DFT results

At the HSE06 level, orthorhombic strontium aluminum silicide Sr3Al2Si2 (space group Immm) shows a calculated band gap E_g of 0.00 eV. At the HSE06 level, trigonal Pb2SnS2Te (space group P-3m1) shows a calculated band gap E_g of 0.60 eV.